r2SCAN+U gives Tl$_3$WF$_6$ (thallium tungsten fluoride) (C2/m) an effective valence band density of states (300 K) of 1.6e+20 per cm³, a VB1–VB2 splitting in the spin channel of the VBM of 0.11 eV and a splitting between the highest spin-up and highest spin-down valence states of 2.29 eV.
r2SCAN+U gives V$_3$O$_5$F (P2/m) an effective valence band density of states (300 K) of 3.6e+20 per cm³, a VB1–VB2 splitting in the spin channel of the VBM of 0.02 eV and a splitting between the highest spin-up and highest spin-down valence states of 1.65 eV.
DFT (r2SCAN) gives LiCaPuF$_8$ (lithium calcium plutonium fluoride) (C2) an effective valence band density of states (300 K) of 1e+21 per cm³, a VB1–VB2 splitting in the spin channel of the VBM of 0.00 eV and a splitting between the highest spin-up and highest spin-down valence states of 0.68 eV.
r2SCAN+rVV10 gives Ca3EuBr8 (R-3m) an effective valence band density of states (300 K) of 4.8e+20 per cm³ and a VB1–VB2 splitting in the spin channel of the VBM of 0.00 eV.